With rigid-ion Morse (force field), we obtain for orthorhombic Ca2GeO4 (Ama2, #40) a bulk modulus of 77 GPa.
With rev-vdW-DF2, we obtain for orthorhombic Ta5WMo6 (Immm, #71) (remark: doubtful: it includes the strain energy of another functional's geometry) a formation energy of -0.19 eV per atom.